Computed values

formula & symmetry & system & functional & net magnetic moment μ [Bohr magnetons per atom] \\
\hline
Ru$_3$Ir$_3$Co & Cm & magnetic ordering: 120° spiral & r2SCAN & 0.00 \\
GdLa6Se8 & Fm-3m, no. 225 & (001)-plane biaxial strain: -1.2% & PBEsol & 0.45 \\